Q: What does r2SCAN+rVV10 give for Al2SbAsO8 (space group P2)?
A: The volume is 9.3 A^3/atom.

Q: What does r2SCAN give for AgTa7S14 (space group P63/m)?
A: The volume is 20.5 A^3/atom.

Task: estimate the r2SCAN+rVV10 result for Pb2MgZn7Sn2O8 (space group P1).
Answer: volume 15.6 A^3/atom

Q: What does r2SCAN+U+rVV10 give for Cu14MgO16 (space group P-1, triclinic)?
A: The volume is 10.1 A^3/atom.

Task: estimate the r2SCAN+rVV10 result for N4SnTiZn2 (space group Pmn21, orthorhombic).
Answer: volume 12.6 A^3/atom

Q: What does r2SCAN give for Ir8O20Sr (space group P-421m, tetragonal)?
A: The volume is 12.4 A^3/atom.

Q: What does r2SCAN give for BrKO16Sr7TeV4 (space group P1, triclinic)?
A: The volume is 18.4 A^3/atom.

Task: estimate the r2SCAN+rVV10 result for CoSbSe (space group P213, cubic).
Answer: volume 17.8 A^3/atom